First-principles data

rev-vdW-DF2 gives cyclo[CH(Si)CHCHCHCH] adsorbed on Ni/Si-terminated NiSi(010) (axes b < a < c) a shortest Si-Ni distance (adsorbate Si, surface Ni) of 2.29 Å, a shortest bond from adsorbate Si to surface Si of 2.31 Å, a shortest C-Ni distance (adsorbate C, surface Ni) of 2.25 Å, a shortest C-Si distance (adsorbate C, surface Si) of 1.92 Å, a length of the Si–C bond in the adsorbed state of 2.03 Å and a longest C-C bond length in the adsorbate of 1.54 Å.